Simulation summary

| Formula | Symmetry | System | Functional | Remark | Result |
|---|---|---|---|---|---|
| hexagonal Fe3As (0001) surface | P63/mmc | 8.4 Å film | GGA-PBEsol | - | electronic density of states near the Fermi level (within about 0.2 eV) 0.906 states/eV per atom; spin polarization near EF -28.98 %; max. atomic spin moment ms 2.300 μ_B |
| rhombohedral Sn2Sr3GeF18 | R32 | - | LDA | doubtful: it includes the strain energy of another functional's geometry | ΔE_mix vs. P312 SrSnF6 and P312 SrGeF6 1.282 meV/atom |
| SrHOI | P63mc | (11-20) surface, 4.2 Å film | HISS | - | calculated band gap Eg 5.42 eV |
| trigonal Al2In2N3P (11-20) surface | P3m1 | 6.8 Å film | r²SCAN | - | ionization potential 5.06 eV |
| LaPbSbO6 | P312 | neutral H interstitial, 27-atom cell, from the pure elements | r²SCAN | - | formation energy 0.05 eV |
| tetragonal GaFe4Hf5 | P4/mmm | - | r²SCAN | - | calculated band gap Eg 0.00 eV |
| tetragonal WNbO4 | I41md | - | HISS | - | calculated band gap Eg 0.00 eV |
| trigonal Ga2Mn2Ge (10-10) surface | P-3m1 | 10.6 Å film | MVS | doubtful | workfunction 4.54 eV |
| L12-ordered CuAu3 | - | Rh_Au, 1 in 24 | r²SCAN | - | a-axis lattice constant 3.999 Å; mean dopant-site bond length (CN = 12) 2.785 Å; relative variation of the volume per atom -0.931 % |
| FrLuSe2 | R-3m | (11-20) surface, 4.1 Å film | r2SCAN+rVV10 | - | calculated band gap Eg 2.93 eV |
| orthorhombic SnZnO3 (010) surface | Pnc2 | 7.8 Å film | r²SCAN | - | γ_surf 1.30 J/m2 |
| tetragonal CoRhScSi2 (100) surface | I-4m2 | 7.7 Å film | GGA-PBEsol | - | electronic density of states near the Fermi level (within about 0.2 eV) 0.627 states/eV per atom |